crystal  symmetry  case  functional  remark  result
BaTiF6  R-3m  Ta on Ti's site  r2SCAN with HSE06 band edges  further charges may be stable  zero-phonon line energy E_ZPL for capture of a hole by the defect with charge 0 5.16 eV; Franck–Condon relaxation energy on hole trapping by the 0 charge state 1.34 eV; average phonon energy ⟨ħω⟩ for hole trapping at a defect of charge 0 57 meV; lower-bound estimate of the Huang–Rhys parameter S for hole trapping in charge state 0 23.4; classical nonradiative hole-trapping barrier (defect charge 0 before capture) 2.71 eV; emission peak energy for radiative hole capture in charge state 0 3.82 eV
GeTa2O6  Cc  As on the Ge site  r2SCAN with HSE06 band edges  -  luminescence band width at room temperature for capture of a hole by the defect with charge 0 0.52 eV
Rh5B4  P63/mmc  (10-10) slab, terminated by a half-occupied layer of Rh over Rh3B4  DFT (r2SCAN)  -  WF 4.63 eV
Ca2AtCl3  C2/m  -  r2SCAN+rVV10  -  area-normalized exfoliation energy 7.8 meV Å⁻²; E_exfoliation 39 meV/atom; ionization potential of the 2D sheet 6.35 eV
AlIn7P8  F-43m  Si on the Al site  hybrid DFT (HSE06)  -  ε(+/0) − E_v 1.69 eV; E_c − ε(+/0) 0.01 eV
CuAl0.75B0.25Se2  I-42d  chemically disordered alloy  DFT (r2SCAN)  -  mixing enthalpy 19.1 meV/atom; Ω (regular solution model) 0.407 eV per shared site; ρ 4.98 g/cm³; deviation from Vegard's law, (V − V_Vegard)/V_Vegard 0.0 %
HfSiO4  I41/amd  La on Hf's site next to a vacancy of O  hybrid DFT (HSE06)  shallow levels aren't counted  highest stable q 2 e; lowest stable charge state -3 e
Ta2Bi4O11  P-1  self-trapped hole polaron  DFT (r2SCAN)  -  self-trapping energy 0.60 eV; level position above the VBM 1.36 eV; lattice deformation energy 0.76 eV; activation energy for hopping 0.16 eV
YP5O14  C2/c  interstitial Li, in the growth that favours it most  r2SCAN with HSE06 band edges  further charges may be stable  E_form (E_F at midgap) 0.90 eV
YAgS2  Pnma  (100) surface, ending in S over Y  DFT (r2SCAN)  -  outward shift δz of outer S atoms with respect to mid-slab 0.04 Å
BiNb3O9  P21/m  -  DFT (r2SCAN)  -  energy above the hull (EAH) 13 meV/atom; cohesive energy per atom 6.23 eV per atom; ρ 6.27 g/cm³; DFT+SOC formation energy -2.564 eV per atom
C11H10Cu2I2N2S  P-1  vacancy on the I sublattice, 2i site at (0.4, 0.23, 0.56), in equilibrium with the host's decomposition products  r2SCAN+rVV10 with HSE06 band edges  further charges may be stable  E_form (E_F at midgap) 1.54 eV
CuMnCrO4  Imma  (110) surface, ending in Cu over 2 O, from the bulk band edges  hybrid DFT (HSE06)  -  electron affinity χ 3.61 eV
wurtzite aluminium nitride  P63mc  complex of Ga on the Al site and Zr on the Al site  DFT (r2SCAN)  -  E_rel (lowest found at r = 4.37 Å, q = +1, zero at the nearest pair) 0.00 eV
strontium yttrium ruthenate  P21/c  neutral vacancy on the O sublattice, 4e site (0.34, 0.23, 0.04), under O-rich conditions  DFT (r2SCAN)  -  E_f (unrelaxed) 4.91 eV
TaMgN2  I41/amd  (101) slab, terminated by MgN over TaN  DFT (r2SCAN)  -  WF 2.29 eV
Nb2CBi2  R-3m  -  r2SCAN+rVV10  -  formation energy per atom -0.34 eV per atom
RuSi0.109Ge0.891  P213  chemically disordered alloy  DFT (r2SCAN)  -  mixing enthalpy 4.4 meV/atom; Ω (regular solution model) 0.090 eV per shared site; ρ 9.90 g/cm³; deviation from Vegard's law, (V − V_Vegard)/V_Vegard 0.0 %
zinc-blende ZnSe  -  Pt_{i} migration, neutral charge state  hybrid DFT (HSE06)  -  three-dimensional migration energy 0.63 eV
Cd4MgTe5  I-4m2  Cd interstitial  r2SCAN+rVV10 with HSE06 band edges  further charges may be stable  ε(2+/+) − E_v 1.44 eV; E_c − ε(2+/+) 0.42 eV; ε(+/0) − E_v 1.61 eV; E_c − ε(+/0) 0.25 eV
Ag2BaO2  I41/amd  excess electron self-trapped as a small polaron  DFT (r2SCAN)  no self-trapped carrier was found  self-trapping energy 0.00 eV
cubic barium dichloride  -  (111) slab, terminated by Cl over Ba  r2SCAN+rVV10  -  surface energy σ 0.29 J/m^2
IrNbSe4  Pmn21  -  r2SCAN+rVV10  -  formation energy per atom -0.76 eV per atom
Sb2Po2S  R-3m  -  hybrid DFT (HSE06)  -  calculated E_g (monolayer) 0.79 eV